KFe₂Al₃Si₂O₁₀(OH)₂ [P1, #1] by DFT-r2SCAN -> mass density 3.21 g/cm^3, decomposition energy (negative if stable) 20 meV/atom, E_coh 5.67 eV/atom [experimental value: KFe2Al3Si2O10(OH)2 (siderophyllite, C2/m): density = 3.1 g/cm³]
CaFeO(AsO₄) [P2₁2₁2₁, #19] by r2SCAN+U -> heat of formation -2.11 eV/atom
NbV₂O₇ [Pa3̄, #205] by r2SCAN+U -> heat of formation -2.56 eV/atom
ErGaO3 [P63cm] by DFT-HSE06 (remark: 4f levels left out) -> theoretical minimum direct energy gap 4.78 eV
Li₆Si₂O₇ (lithium pyrosilicate) [P4̄2₁m, #113] by G0W0 with the Bethe-Salpeter equation (from r2SCAN) (remark: estimated for the indirect exciton, with the direct one at 7.31 eV) -> theoretical G0W0+BSE optical gap 7.12 eV
Ba2NbO4 [I4/mmm], double counting: following, bands: pbesol, kelvin: 600 by PBEsol+DMFT at 600 K with no U on the anions -> magnetic-ion share of the DMFT DOS at the gap edge where that share is smaller (0 if gapless or if a wide band sets the gap) 0.00 %
SmAu₃Al₇ [R3̄c, #167] by DFT-r2SCAN -> mass density 7.78 g/cm^3, decomposition energy (negative if stable) 5 meV/atom, density of states at the Fermi energy 0.18 per eV per atom
Zr₂NbH₆ [Immm, #71] by DFT-r2SCAN -> heat of formation -0.50 eV/atom